(100) polar orthorhombic hafnium oxide surface (space group Pca2$_{1}$, orthorhombic), t$_{film}$ = 10.4 Å by DFT-PBE (remark: doubtful: it includes the strain energy of another functional's geometry) -> surface energy γ 1.26 J m⁻²
(11$\bar{2}$0) trigonal SnCd$_{2}$Se$_{2}$Te surface (space group P$\bar{3}$m1, trigonal), t$_{film}$ = 4.2 Å by DFT-PBEsol -> surface energy γ 0.25 J m⁻²
(11$\bar{2}$0) rhombohedral NaCrSe$_{2}$ surface (space group R$\bar{3}$m, rhombohedral), t$_{film}$ = 3.7 Å by DFT-PBE (remark: doubtful: it includes the strain energy of another functional's geometry) -> surface energy γ 0.42 J m⁻²
(010) monoclinic ordered Hf$_{0.5}$Zr$_{0.5}$O$_{2}$ surface (space group Pc, monoclinic), t$_{film}$ = 15.0 Å by DFT-PBE (remark: doubtful: it includes the strain energy of another functional's geometry) -> surface energy γ 1.96 J m⁻²
(100) beta-tin-type indium antimonide surface, t$_{film}$ = 8.7 Å by CHGNet 0.3.0 (machine-learned potential) -> surface energy γ 0.13 J m⁻²
ZrTiSi2 (space group Pmn21), (100) surface, 3.7 Å film by rev-vdW-DF2 (remark: doubtful: it includes the strain energy of another functional's geometry) -> surface energy γ 2.10 J m⁻²
LiMoC2 (space group R-3m), (11-20) surface, 9.2 Å film by DFT (LDA) (remark: doubtful: it includes the strain energy of another functional's geometry) -> surface energy γ 1.33 J m⁻²
Zn4S3Te (space group P3m1), (11-20) surface, 3.9 Å film by RPBE (remark: doubtful: it includes the strain energy of another functional's geometry) -> surface energy γ 0.16 J m⁻²
In5P2As3 (space group R3m), (11-20) surface, 4.3 Å film by PET-MAD-S 1.6 (machine-learned potential) -> surface energy γ 0.52 J m⁻²
(10$\bar{1}$0) trigonal HfZr$_{2}$N$_{3}$ surface (space group P$\bar{3}$m1, trigonal), t$_{film}$ = 11.1 Å by DFT-PBEsol -> surface energy γ 2.79 J m⁻²
(11$\bar{2}$0) wurtzite cadmium sulfide surface, t$_{film}$ = 10.5 Å by DFT-r2SCAN (remark: doubtful: it includes the strain energy of another functional's geometry) -> surface energy γ 0.42 J m⁻²
(010) monoclinic ordered Sc$_{0.5}$Al$_{0.25}$In$_{0.25}$N surface (space group Cm, monoclinic), t$_{film}$ = 4.7 Å by DFT-PBEsol -> surface energy γ 2.36 J m⁻²
(001) monoclinic La$_{2}$CdSnO$_{6}$ surface (space group P2$_{1}$/c, monoclinic), t$_{film}$ = 6.0 Å by MACE-MPA-0+D3(BJ) (machine-learned potential) -> surface energy γ 1.12 J m⁻²
(010) orthorhombic BaZn$_{2}$As$_{2}$ surface (space group Pnma, orthorhombic), t$_{film}$ = 4.2 Å by DFT (LDA) -> surface energy γ 0.75 J m⁻²
(010) orthorhombic CoAuInBi surface (space group Pmn2$_{1}$, orthorhombic), t$_{film}$ = 7.1 Å by PET-OMat-S (machine-learned potential) -> surface energy γ 0.64 J m⁻²
(100) orthorhombic Ti$_{2}$CoNiSi$_{2}$ surface (space group Pmn2$_{1}$, orthorhombic), t$_{film}$ = 3.7 Å by PW91 (remark: doubtful: it includes the strain energy of another functional's geometry) -> surface energy γ 2.37 J m⁻²
(010) orthorhombic Be$_{3}$ZnO$_{4}$ surface (space group Amm2, orthorhombic), t$_{film}$ = 17.0 Å by DFT-PBE -> surface energy γ 1.09 J m⁻²
(100) perovskite calcium ruthenium trioxide surface, t$_{film}$ = 11.1 Å by DFT-r2SCAN (remark: doubtful: it includes the strain energy of another functional's geometry) -> surface energy γ 1.47 J m⁻²
(100) tetragonal Cd$_{3}$STe$_{2}$ surface (space group I$\bar{4}$m2, tetragonal), t$_{film}$ = 9.1 Å by DFT-PBEsol (remark: doubtful: it includes the strain energy of another functional's geometry) -> surface energy γ 0.27 J m⁻²
AlB2-type NbB2 (space group P6/mmm), (10-11) surface, 16.6 Å film by DFT-PBEsol -> surface energy γ 2.14 J m⁻²
CaMg2Sb2 (space group P-3m1), (10-11) surface, 7.1 Å film by DFT-PBEsol -> surface energy γ 0.77 J m⁻²
CrS2 (space group I-42d), (110) surface, 7.2 Å film by PET-OMat-S (machine-learned potential) (remark: doubtful: the cells may differ in a second way, such as a distortion that only some of them made, so their differences needn't come from the stated change) -> surface energy γ 0.00 J m⁻²
NiIrSi2 (space group Pmn21), (100) surface, 6.9 Å film by DFT-r2SCAN -> surface energy γ 2.18 J m⁻²
orthorhombic ruthenium diselenide (RuSe$_{2}$) (space group Pnnm, orthorhombic), (100) surface plane, t$_{film}$ = 7.4 Å by MACE-MPA-0 (machine-learned potential) -> surface energy γ 1.37 J m⁻²